{"compound": "Sc3S4", "space_group": "P-1", "system": "Cl substituting for S (4-fold site), 1 in 16", "method": "LDA", "remark": "doubtful: it includes the strain energy of another functional's geometry", "substitution energy [eV]": -0.03}
{"compound": "Ti3S4Se2", "space_group": "P3m1", "system": "P substitutional on Se (site 2 of 2), 1 in 8", "method": "SG4", "density of states within about 0.4 eV of the Fermi level [states/eV per atom]": 0.287}
{"compound": "Rb2HgO2", "space_group": "I4/mmm", "system": "F substituting for O, 1 in 18", "method": "r2SCAN+rVV10", "net spin moment of the cell [μB]": 1, "largest spin moment on one atom [μB]": 0.506}
{"compound": "NaLiMnI3Br", "space_group": "P1", "method": "HSE06", "volume [Å³/atom]": 40.3}